breakdown of CHOH already adsorbed on cobalt (0001) into CH* and OH* was studied in harmonic transition-state theory on RPBE//rev-vdW-DF2, where its log10 k_fwd (s⁻¹) at 200 °C equals 6.4, its log10 k_fwd (s⁻¹) at 300 °C equals 7.6, its log10 k_fwd (s⁻¹) at 400 °C equals 8.5 and its log10 of the reverse rate constant in s⁻¹ at 300 °C, per site at unit coverages equals 0.9. the reaction CH2NH* → CH2* + NH* on Mo(111) was studied in harmonic transition-state theory on rev-vdW-DF2 (remark: this method missed its lab check on barriers), where its log10 k_fwd (s⁻¹) at 200 °C equals 4.6, its log10 k_fwd (s⁻¹) at 300 °C equals 6.1, its log10 k_fwd (s⁻¹) at 400 °C equals 7.1, its log10 of the reverse rate constant in s⁻¹ at 300 °C, per site at unit coverages equals 0.7 and its log10 of the probability of reaction per surface impingement from the gas at 300 °C equals 0.0. Co(CO)3(NO)* → Co(CO)2(NO)* + CO* on Al/Co-terminated CoAl(110) was studied in harmonic transition-state theory on RPBE//rev-vdW-DF2, where its log10 k_fwd (s⁻¹) at 200 °C equals 11.9, its log10 k_fwd (s⁻¹) at 300 °C equals 11.9, its log10 k_fwd (s⁻¹) at 400 °C equals 12.0, its log10 of the reverse rate constant in s⁻¹ at 300 °C, per site at unit coverages equals -4.5 and its log10 of the probability of reaction per surface impingement from the gas at 300 °C equals 0.0. the adsorbate reaction H2* + Cl* ⟶ HCl* + H* on the (111) surface of iridium was studied in harmonic transition-state theory on optB88-vdW//rev-vdW-DF2 (remark: the same calculation in rev-vdW-DF2 missed its lab check on barriers; only an estimate, as no saddle converged), where its log10(k_f/s⁻¹) at 200 °C, per site at unit coverages equals 7.0, its log10(k_f/s⁻¹) at 300 °C, per site at unit coverages equals 7.5, its log10(k_f/s⁻¹) at 400 °C, per site at unit coverages equals 7.8 and its log10 of the reverse rate constant in s⁻¹ at 300 °C, per site at unit coverages equals 11.4. the reaction SiCl2* → SiCl* + Cl* on Si-terminated NiSi2(111) was studied in harmonic transition-state theory on r2SCAN+rVV10//rev-vdW-DF2 (remark: the same calculation in rev-vdW-DF2 missed its lab check on barriers), where its log10 k_fwd (s⁻¹) at 200 °C equals 10.4, its log10 k_fwd (s⁻¹) at 300 °C equals 10.7, its log10 k_fwd (s⁻¹) at 400 °C equals 11.0, its log10 of the reverse rate constant in s⁻¹ at 300 °C, per site at unit coverages equals 8.0 and its log10 of the probability of reaction per surface impingement from the gas at 300 °C equals 0.0. CH3F(ads) → CH3(ads) + F(ads) on Al-terminated Al3Ta(110) was studied in harmonic transition-state theory on r2SCAN+rVV10//rev-vdW-DF2 (remark: the same calculation in rev-vdW-DF2 missed its lab check on barriers), where its log10 k_fwd (s⁻¹) at 200 °C equals 8.1, its log10 k_fwd (s⁻¹) at 300 °C equals 8.9, its log10 k_fwd (s⁻¹) at 400 °C equals 9.6, its log10 of the reverse rate constant in s⁻¹ at 300 °C, per site at unit coverages equals -10.8 and its log10 of the probability of reaction per surface impingement from the gas at 300 °C equals -3.1. Within harmonic transition-state theory on RPBE//rev-vdW-DF2, the formation of cyclo[C(CHCH3)CHCHCHCH]* and H* from adsorbed C5H4Et on Ni(111) is found to have a log10 k_fwd (s⁻¹) at 200 °C of 7.2, a log10 k_fwd (s⁻¹) at 300 °C of 8.1, a log10 k_fwd (s⁻¹) at 400 °C of 8.8 and a log10 of the reverse rate constant in s⁻¹ at 300 °C, per site at unit coverages of 7.9. Within harmonic transition-state theory on r2SCAN+rVV10//rev-vdW-DF2, the surface reaction AlI2(ads) + CuCl(ads) → AlClI2(ads) + Cu(ads) on Al-terminated θ-CuAl2(001) (remark: the same calculation in rev-vdW-DF2 missed its lab check on barriers) is found to have a log10(k_f/s⁻¹) at 200 °C, per site at unit coverages of 9.8, a log10(k_f/s⁻¹) at 300 °C, per site at unit coverages of 10.3 and a log10(k_f/s⁻¹) at 400 °C, per site at unit coverages of 10.7. the CH3CH2OH* + Cl* → CH3CH2O* + HCl* step on the (110) surface of W was studied in harmonic transition-state theory on r2SCAN+rVV10//rev-vdW-DF2 (remark: the same calculation in rev-vdW-DF2 missed its lab check on barriers; a lower path, on which other bonds change too, may exist), where its log10(k_f/s⁻¹) at 200 °C, per site at unit coverages equals -1.4, its log10(k_f/s⁻¹) at 300 °C, per site at unit coverages equals 1.3, its log10(k_f/s⁻¹) at 400 °C, per site at unit coverages equals 3.2 and its log10 of the reverse rate constant in s⁻¹ at 300 °C, per site at unit coverages equals 7.7. Within harmonic transition-state theory on optB88-vdW//rev-vdW-DF2, loss of chlorine to the surface, cyclo[C(CH2CH3)(SiCl)CHCHCHCH]* → cyclo[C(CH2CH3)(Si)CHCHCHCH]* + Cl*, on Ru/Si-terminated CsCl-type RuSi(110) (remark: the same calculation in rev-vdW-DF2 missed its lab check on barriers) is found to have a log10 k_fwd (s⁻¹) at 200 °C of 4.8, a log10 k_fwd (s⁻¹) at 300 °C of 6.2, a log10 k_fwd (s⁻¹) at 400 °C of 7.2 and a log10 of the reverse rate constant in s⁻¹ at 300 °C, per site at unit coverages of 12.1. the dissociation of adsorbed CH3CHOH into adsorbed CH3CHO and H on Ru(0001) was studied in harmonic transition-state theory on RPBE//rev-vdW-DF2, where its log10 k_fwd (s⁻¹) at 200 °C equals 7.3, its log10 k_fwd (s⁻¹) at 300 °C equals 8.4, its log10 k_fwd (s⁻¹) at 400 °C equals 9.1 and its log10 of the reverse rate constant in s⁻¹ at 300 °C, per site at unit coverages equals 3.6. Within harmonic transition-state theory on r2SCAN+rVV10//rev-vdW-DF2, the reaction Si2* → 2 Si* on Si-terminated NbSi2(10-12) (remark: the same calculation in rev-vdW-DF2 missed its lab check on barriers; the saddle has no imaginary mode on a rigid slab) is found to have a log10 k_fwd (s⁻¹) at 200 °C of 5.9, a log10 k_fwd (s⁻¹) at 300 °C of 7.1, a log10 k_fwd (s⁻¹) at 400 °C of 8.0 and a log10 of the reverse rate constant in s⁻¹ at 300 °C, per site at unit coverages of 11.6. the reaction cyclo[CCHCHCHCHCH]* → CHCHCHCHCHC* on Si-terminated tetragonal MoSi2(112) was studied in harmonic transition-state theory on optB88-vdW//rev-vdW-DF2 (remark: the same calculation in rev-vdW-DF2 missed its lab check on barriers; the surface itself rearranges; a much lower path may exist), where its log10 k_fwd (s⁻¹) at 200 °C equals -12.2, its log10 k_fwd (s⁻¹) at 300 °C equals -8.0, its log10 k_fwd (s⁻¹) at 400 °C equals -5.0 and its log10 k_b(300 °C) in s⁻¹, backward reaction equals -1.0. Within harmonic transition-state theory on rev-vdW-DF2, the reaction Rh(Me-amd)(CO)2* → Rh(CH3NC(CH3)NCH2)(CO)2* + H* on Al/Rh-terminated RhAl(110) (Me-amd: N,N'-dimethylacetamidinate) (remark: this method missed its lab check on barriers) is found to have a log10 k_fwd (s⁻¹) at 200 °C of 6.2, a log10 k_fwd (s⁻¹) at 300 °C of 7.6, a log10 k_fwd (s⁻¹) at 400 °C of 8.6, a log10 of the reverse rate constant in s⁻¹ at 300 °C, per site at unit coverages of 5.2 and a log10 of the probability of reaction per surface impingement from the gas at 300 °C of 0.0. Within harmonic transition-state theory on r2SCAN+rVV10//rev-vdW-DF2, the dissociation of adsorbed CH2CH into adsorbed CH2C and H on Rh(211) (remark: the same calculation in rev-vdW-DF2 missed its lab check on barriers; the slab's lower magnetic state isn't used) is found to have a log10 k_fwd (s⁻¹) at 200 °C of 12.6, a log10 k_fwd (s⁻¹) at 300 °C of 12.7, a log10 k_fwd (s⁻¹) at 400 °C of 12.8 and a log10 of the reverse rate constant in s⁻¹ at 300 °C, per site at unit coverages of 6.4. Within harmonic transition-state theory on rev-vdW-DF2, the reaction Al(CH3CH(CH2)CH3)Br* → AlBr* + CH3CH(CH2)CH3* on Al/Sc-terminated Al3Sc(111) (remark: this method missed its lab check on barriers) is found to have a log10 k_fwd (s⁻¹) at 200 °C of 0.4, a log10 k_fwd (s⁻¹) at 300 °C of 2.5, a log10 k_fwd (s⁻¹) at 400 °C of 4.1 and a log10 of the reverse rate constant in s⁻¹ at 300 °C, per site at unit coverages of 6.2. the reaction Ti(N(CH3)2)4* → Ti(N(CH3)2)3* + N(CH3)2* on Si-terminated C54-TiSi2(111) precovered with 17.6 Ti per nm² (A = 1.82 nm²) was studied in harmonic transition-state theory on rev-vdW-DF2 (remark: this method missed its lab check on clean surfaces' barriers; the program warned about an electronic state; the barrier may be too high, as the path starts above the reactants' lowest state; may be too fast, as any rise to the separated fragments isn't counted), where its log10 k_fwd (s⁻¹) at 200 °C equals 8.8, its log10 k_fwd (s⁻¹) at 300 °C equals 9.3 and its log10 k_fwd (s⁻¹) at 400 °C equals 9.7. the reaction CH3CH(CH3)OH* → CH3C(CH3)OH* + H* on Cu(111) was studied in harmonic transition-state theory on rev-vdW-DF2 (remark: this method missed its lab check on barriers; the saddle is mainly another motion than the bond's breaking), where its log10 k_fwd (s⁻¹) at 200 °C equals 0.4, its log10 k_fwd (s⁻¹) at 300 °C equals 2.6, its log10 k_fwd (s⁻¹) at 400 °C equals 4.1, its log10 of the reverse rate constant in s⁻¹ at 300 °C, per site at unit coverages equals 10.5 and its log10 of the probability of reaction per surface impingement from the gas at 300 °C equals -9.3. Within harmonic transition-state theory on rev-vdW-DF2, the reaction Pt(CH3)(cod)* → Pt(cod)* + CH3* on Si-terminated PtSi(011) (axes b < a < c) (cod: 1,5-cyclooctadiene) (remark: this method missed its lab check on barriers) is found to have a log10 k_fwd (s⁻¹) at 200 °C of 8.8, a log10 k_fwd (s⁻¹) at 300 °C of 9.4, a log10 k_fwd (s⁻¹) at 400 °C of 9.8 and a log10 of the reverse rate constant in s⁻¹ at 300 °C, per site at unit coverages of -3.9. COOH* → CO* + OH* on Co/Si-terminated CoSi2(110) was studied in harmonic transition-state theory on RPBE//rev-vdW-DF2 (remark: the saddle is mainly another motion than the bond's breaking), where its log10 k_fwd (s⁻¹) at 200 °C equals 6.1, its log10 k_fwd (s⁻¹) at 300 °C equals 7.5, its log10 k_fwd (s⁻¹) at 400 °C equals 8.4 and its log10 of the reverse rate constant in s⁻¹ at 300 °C, per site at unit coverages equals -4.6. the reaction SiClOCH(CH2N(CH3)2)(CH3)* → dmap* + SiCl* on Ni/Si-terminated NiSi(111) (dmap: 1-dimethylamino-2-propoxide) was studied in harmonic transition-state theory on RPBE//rev-vdW-DF2 (remark: the saddle has no imaginary mode on a rigid slab; the barrier may be too low, as DFT didn't follow the whole path), where its log10 k_fwd (s⁻¹) at 200 °C equals 8.6, its log10 k_fwd (s⁻¹) at 300 °C equals 9.3, its log10 k_fwd (s⁻¹) at 400 °C equals 9.8 and its log10 of the reverse rate constant in s⁻¹ at 300 °C, per site at unit coverages equals 3.6. the bond-breaking step that turns adsorbed CH3Br into adsorbed CH3 plus bromine adatom on N/Ti-terminated TiN(100) was studied in harmonic transition-state theory on optB88-vdW//rev-vdW-DF2 (remark: the same calculation in rev-vdW-DF2 missed its lab check on barriers), where its log10 k_fwd (s⁻¹) at 200 °C equals 11.1, its log10 k_fwd (s⁻¹) at 300 °C equals 11.5, its log10 k_fwd (s⁻¹) at 400 °C equals 11.8, its log10 of the reverse rate constant in s⁻¹ at 300 °C, per site at unit coverages equals -2.9 and its log10 of the probability of reaction per surface impingement from the gas at 300 °C equals 0.0. Within harmonic transition-state theory on rev-vdW-DF2, WOF3_ads → WOF2_ads + F_ads on silicon-terminated tetragonal WSi2(112) (remark: this method missed its lab check on barriers; no saddle, as the path falls straight to the products) is found to have a log10 k_fwd (s⁻¹) at 200 °C of 13.0, a log10 k_fwd (s⁻¹) at 300 °C of 13.1, a log10 k_fwd (s⁻¹) at 400 °C of 13.1 and a log10 of the reverse rate constant in s⁻¹ at 300 °C, per site at unit coverages of 8.8. Within harmonic transition-state theory on r2SCAN+rVV10//rev-vdW-DF2, CHCC(ads) → CCC(ads) + H(ads) on Si-terminated TaSi2(10-12) (remark: the same calculation in rev-vdW-DF2 missed its lab check on barriers; the surface itself rearranges) is found to have a log10 k_fwd (s⁻¹) at 200 °C of -0.1, a log10 k_fwd (s⁻¹) at 300 °C of 2.2, a log10 k_fwd (s⁻¹) at 400 °C of 3.9 and a log10 of the reverse rate constant in s⁻¹ at 300 °C, per site at unit coverages of 3.8. the reaction Mo(NH2)(Cp)* + H* → Mo(NH2)* + CpH* on Mo/N-terminated β-Mo2N(001) was studied in harmonic transition-state theory on optB88-vdW//rev-vdW-DF2 (remark: the same calculation in rev-vdW-DF2 missed its lab check on barriers; only an estimate, as no saddle converged), where its log10(k_f/s⁻¹) at 200 °C, per site at unit coverages equals -10.9, its log10(k_f/s⁻¹) at 300 °C, per site at unit coverages equals -6.8, its log10(k_f/s⁻¹) at 400 °C, per site at unit coverages equals -3.9 and its log10 of the reverse rate constant in s⁻¹ at 300 °C, per site at unit coverages equals 1.0. SiH* dissociation to H* and Si* on δ-Ni2Si(100) with Ni termination (indexed with b < a < c) was studied in harmonic transition-state theory on RPBE//rev-vdW-DF2, where its log10 k_fwd (s⁻¹) at 200 °C equals 9.9, its log10 k_fwd (s⁻¹) at 300 °C equals 10.5 and its log10 k_fwd (s⁻¹) at 400 °C equals 10.9. the reaction Ru(tmm)(CO)2* → Ru(CO)2* + tmm* on Al-terminated RuAl(100) (tmm: trimethylenemethane) was studied in harmonic transition-state theory on rev-vdW-DF2 (remark: this method missed its lab check on barriers; a bond is so stretched that an adsorbate may be little more than its pieces), where its log10 k_fwd (s⁻¹) at 200 °C equals 9.8, its log10 k_fwd (s⁻¹) at 300 °C equals 10.4 and its log10 k_fwd (s⁻¹) at 400 °C equals 10.9. the reaction AlH(N(CH3)3)* → Al(N(CH3)3)* + H* on Al/Ni-terminated NiAl(110) was studied in harmonic transition-state theory on optB88-vdW//rev-vdW-DF2 (remark: the same calculation in rev-vdW-DF2 missed its lab check on barriers), where its log10 k_fwd (s⁻¹) at 200 °C equals 10.1, its log10 k_fwd (s⁻¹) at 300 °C equals 10.6, its log10 k_fwd (s⁻¹) at 400 °C equals 11.0 and its log10 of the reverse rate constant in s⁻¹ at 300 °C, per site at unit coverages equals 11.4. Within harmonic transition-state theory on r2SCAN+rVV10//rev-vdW-DF2, the reaction CHC* + O* → C2* + OH* on Pt(111) (remark: the same calculation in rev-vdW-DF2 missed its lab check on barriers) is found to have a log10(k_f/s⁻¹) at 200 °C, per site at unit coverages of -3.1, a log10(k_f/s⁻¹) at 300 °C, per site at unit coverages of -0.2, a log10(k_f/s⁻¹) at 400 °C, per site at unit coverages of 1.8 and a log10 of the reverse rate constant in s⁻¹ at 300 °C, per site at unit coverages of 7.2.